DFT results

With DFT (r2SCAN), we obtain for YTiSbO₆ (space group P-31c) a static permittivity of 20.
Calculations on NaPr(SeO4)2 (space group P-1) with DFT (r2SCAN) yield a static permittivity of 8.
With DFT (r2SCAN), we obtain for half-Heusler ErPtSb a static permittivity of 20.
Calculations on CaMg₃O₄ (space group Cmmm) with DFT (r2SCAN) yield a static permittivity of 13.